Computed values

compound, case, theory, remark, result
"Si2Cl6 on NH-terminated TiN(111), with 1 ML NH in the next-layer N sites", "coverage 1.08 per nm², intact", r2SCAN+rVV10, an idealized termination, closest-contact distance between adsorbate Cl and surface H atoms not bonded to each other 2.75 angstrom; largest change in d(Si–Si) from the free to the adsorbed molecule 0.026 angstrom; largest change in d(Si–Cl) from the free to the adsorbed molecule 0.003 angstrom
Si2Cl6 adsorbed on α-cristobalite SiO2(101) with 2.4 × 10¹⁴ OSiMe3 and 2.4 × 10¹⁴ OH per cm², "coverage 0.61 per nm², intact", r2SCAN+rVV10, "distant slab atoms move, so it may depend on the cell's size; one of several forms of this termination", closest-contact distance between adsorbate Cl and surface H atoms not bonded to each other 2.92 angstrom; largest change in d(Si–Si) from the free to the adsorbed molecule 0.017 angstrom; largest change in d(Si–Cl) from the free to the adsorbed molecule 0.004 angstrom
"SiH3Cl adsorbed on Si(111), with one H on each top Si atom", "coverage 0.87 per nm², intact", r2SCAN+rVV10, -, closest-contact distance between adsorbate Cl and surface H atoms not bonded to each other 3.12 angstrom; largest change in d(Si–Cl) from the free to the adsorbed molecule 0.003 angstrom; largest change in d(Si–H) from the free to the adsorbed molecule 0.002 angstrom
"BCl3 adsorbed on OH-terminated 4H-SiC(0001), with one OH on each top Si atom", "coverage 1.02 per nm², intact", r2SCAN+rVV10, an idealized termination, closest-contact distance between adsorbate Cl and surface H atoms not bonded to each other 2.69 angstrom; largest change in d(B–Cl) from the free to the adsorbed molecule 0.004 angstrom
"SiCl4 on Si-H- and NH-terminated β-Si3N4(0001) (6.0 and 6.0 per nm², respectively)", "coverage 0.67 per nm², intact", r2SCAN+rVV10, -, closest-contact distance between adsorbate Cl and surface H atoms not bonded to each other 2.77 angstrom; largest change in d(Si–Cl) from the free to the adsorbed molecule 0.015 angstrom